First-principles data

| crystal | case | theory | result |
|---|---|---|---|
| second transition state in the aqueous cleavage of the Si-H bond of SiH(SiH3)F-H (a cluster model of silicon) by water | 3 further explicit waters, in pure water, associative path; at this point: Si-H breaks and H transfer | ωB97M-V/SMD//B3LYP-D4 | Wiberg bond order between the central Si and the leaving H 0.37; charge of the central Si in Knizia's intrinsic atomic orbital scheme 1.15 e; IAO partial charge of the leaving hydrogen atom -0.28 e |
| second transition state in the aqueous cleavage of the Si-H bond of SiH(GeH3)(OH)-H (a cluster model of SiGe) by HF | 3 further explicit waters, etchant at 1 mol/L, associative path; at this point: Si-H breaks and H transfer | ωB97M-V/SMD//B3LYP-D4 | Wiberg bond order between the central Si and the leaving H 0.38; charge of the central Si in Knizia's intrinsic atomic orbital scheme 1.18 e; IAO partial charge of the leaving hydrogen atom -0.27 e |
| transition state in the aqueous oxidation of the Si-H bond of SiH3-H by H2O2 with HF | 3 further explicit waters, etchant at 1 mol/L, its parts already together, one-step oxidation; at this point: Si-O forms, H-O forms, Si-H breaks, O-O breaks and 4 H transfers | ωB97M-V/SMD//B3LYP-D4 | Wiberg bond order between the central Si and the leaving H 0.69; charge of the central Si in Knizia's intrinsic atomic orbital scheme 0.74 e; IAO partial charge of the leaving hydrogen atom -0.14 e; Wiberg bond index (WBI) for the incipient Si–O bond 0.40 |
| transition state in the aqueous cleavage of the Si-H bond of SiH3-H by HF with H3O⁺ | 3 further explicit waters, etchant at 1 mol/L, its parts already together, direct path with no adduct; at this point: Si-F forms, Si-H breaks and 3 H transfers | ωB97M-V/SMD//B3LYP-D4 | Wiberg bond order between the central Si and the leaving H 0.55; charge of the central Si in Knizia's intrinsic atomic orbital scheme 0.82 e; IAO partial charge of the leaving hydrogen atom -0.28 e; Wiberg bond index (WBI) for the incipient Si–F bond 0.36 |
| first transition state in the aqueous cleavage of the Si-H bond of SiH2(SiH3)-H (a cluster model of silicon) by OH⁻ with N(CH3)4⁺ | 3 further explicit waters, etchant at 1 mol/L, its parts already together, associative path; at this point: Si-O forms | ωB97M-V/SMD//B3LYP-D4 | Wiberg bond order between the central Si and the leaving H 0.94; charge of the central Si in Knizia's intrinsic atomic orbital scheme 0.44 e; IAO partial charge of the leaving hydrogen atom -0.16 e; Wiberg bond index (WBI) for the incipient Si–O bond 0.16 |
| the first transition state in the aqueous oxidation of the Si-H bond of SiH(SiH3)2-H (a cluster model of silicon) by HO2⁻ | 2 further explicit waters, etchant at 1 mol/L, multistep oxidation; at this point: Si-O forms | ωB97M-V/SMD//B3LYP-D4 | Wiberg bond order between the central Si and the leaving H 0.84; charge of the central Si in Knizia's intrinsic atomic orbital scheme 0.28 e; IAO partial charge of the leaving hydrogen atom -0.22 e; Wiberg bond index (WBI) for the incipient Si–O bond 0.17 |
| intermediate in the aqueous cleavage of the Si-H bond of Si(SiH3)3-H (a cluster model of silicon) by OH⁻ | 1 further explicit water, etchant at 1 mol/L, associative path; at this point: adduct | ωB97M-V/SMD//B3LYP-D4 | Wiberg bond order between the central Si and the leaving H 0.89; charge of the central Si in Knizia's intrinsic atomic orbital scheme 0.50 e; IAO partial charge of the leaving hydrogen atom -0.16 e; Wiberg bond index (WBI) for the new Si-O bond 0.49 |
| first transition state in the aqueous cleavage of the Si-H bond of SiH(CH3)2-H (a cluster model of hydrogen-rich SiC or SiCO) by F⁻ | 3 further explicit waters, etchant at 1 mol/L, associative path; at this point: Si-F forms | ωB97M-V/SMD//B3LYP-D4 | Wiberg bond order between the central Si and the leaving H 0.77; charge of the central Si in Knizia's intrinsic atomic orbital scheme 1.07 e; IAO partial charge of the leaving hydrogen atom -0.29 e; Wiberg bond index (WBI) for the incipient Si–F bond 0.18 |